Simulation summary

Within PBEsol (partly with r2SCAN force constants) + T-matrix and Boltzmann transport, a nitrogen interstitial in 3C-SiC (space group F-43m) (defect conc. 1E20/cm3, q = +1, 2 unpaired e⁻, excl. free-carrier scattering) (remark: the same calculation in r2SCAN missed its lab check on dopants that give free carriers; the defect's scattering is probably a little low; leaves out scattering by the defect's spin or reorientation; may not be converged in the phonon mesh; from a small supercell, whose images affect the defect strongly) is found to have a lattice thermal conductivity at 300 K with a boundary scattering length of 20 nm of 30.5 W m-1 K-1, a lattice thermal conductivity at 300 K with a boundary scattering length of 100 nm of 67.4 W m-1 K-1 and a lattice thermal conductivity at 300 K with a boundary scattering length of 1000 nm of 111 W m-1 K-1.

Substitutional manganese on the indium site in bixbyite In2O3 (space group Ia-3) (C2 In site, charge state +1, 3 unpaired electrons, phonon scattering by free carriers neglected) was studied in r2SCAN + T-matrix and Boltzmann transport (remark: this method missed its lab check on dopants that give free carriers; the defect's scattering is probably a little low; leaves out scattering by the defect's spin or reorientation), where its kL (300 K, defect conc. 1e17 cm⁻³) equals 13.4 W m-1 K-1, its lattice thermal conductivity at 300 K for a defect concentration of 1 × 10¹⁸ cm⁻³ equals 13.4 W m-1 K-1, its phonon thermal conductivity at 300 K and a defect density of 1 × 10¹⁹ cm⁻³ equals 13.3 W m-1 K-1, its κph (T = 300 K, N_def = 1 × 10²⁰ cm⁻³) equals 12.4 W m-1 K-1 and its phonon heat conductivity for 1 × 10²¹ defects per cubic centimeter at 300 K equals 8.96 W m-1 K-1.